DFT results

Formula; Space group; Method; Reflectance (450 nm) [%]; Reflectance (550 nm) [%]; Reflectance (633 nm) [%]; Reflectance (650 nm) [%]
Mg2RuAl3; P6_3/mmc; r2SCAN; 53; 55; 56; 56
Pd12GaSn3; P4/mmm; r2SCAN; 63; 66; 67; 67
Ba2Ga5Al3; P-4m2; r2SCAN; 63; 60; 58; 58
ThGa2; I41/amd; r2SCAN; 52; 55; 54; 55